With HSE06, we obtain for diffusion of O-site Cl via O vacancies in theta-aluminium oxide in C2/m, #12 (path: the lowest for long-range travel along one line, charge +1) (remark: a rival form or path lies close; not checked against measurements) a migration volume (positive if pressure raises the barrier) of 1.9 Å³, a biaxial strain sensitivity of the activation energy for migration, (001) plane, tension positive of -2 meV/% and a slope of the hopping barrier versus tensile strain for uniaxial loading along [100] of 133 meV/%.
Calculations on H_i in the interfacial region of Al₂O₃ on Si(001) (0.5 Å into the amorphous Al2O3 from interface 1, the upper (001) face of Si against Al2O3, bonded to 1 O at charge +1, bonded to 1 Al at charge -1) with TASK (remark: one site in one model; its rebonding leaves an atom further out short of a bond; its depth differs with its charge; the same calculation in HSE06 missed its lab check) yield an effective Hubbard correlation energy U of the defect at charge 0 of 0.39 eV.
Calculations on substitutional S on the Te site at the Te-core 30° Shockley partial in zinc telluride (ZnTe) in F4̄3m, #216 (dislocation with b = 1/6⟨112⟩ and u = ⟨110⟩ on the (111) slip plane, lowest-energy core found, one defect per 17.3 Å of dislocation) with r2SCAN yield a shortest interatomic distance to S at the core in charge state 0 of 2.29 angstrom, a Löwdin charge on S at the dislocation core in charge state 0 of -1.06 e, a distance from the dislocation core center to the most stable site, q = 0 of 2.1 angstrom and a Voronoi excess volume, before segregation, of its most favourable core site at charge 0 of 8.0 %.
Calculations on a neutral Sb atom on N's site in clean InN(10-10) (1.61 nm² cell) with HSE06-D3(BJ)//r²SCAN+rVV10 (remark: r2SCAN+rVV10 missed its lab check) yield a surface segregation energy from the 6th atomic layer, negative if favorable of -3.41 eV, an E_seg (layer 6 → layer 2), negative if favorable of -1.07 eV and a segregation energy from the sixth to the fourth atomic layer, negative if favourable of -0.10 eV.